Calculations on Al2Te5 (I4/m) with r2SCAN+rVV10 shifted to the HSE06 gap yield an α_direct at λ = 589 nm of 6.1 per μm.